## Mg<sub>2</sub>Se<sub>4</sub>Sn (space group Cmmm, #65), Ag interstitial defect (Ag<sub>i</sub>)
r²SCAN+rVV10 results
remark: may include the filling of a band
binding energy for single-Ag insertion: -0.18 eV

## Mg<sub>30</sub>Se<sub>32</sub>Sn (space group Amm2, #38), Ag interstitial defect (Ag<sub>i</sub>)
r²SCAN+rVV10 results
remark: may include the filling of a band
binding energy for single-Ag insertion: 0.22 eV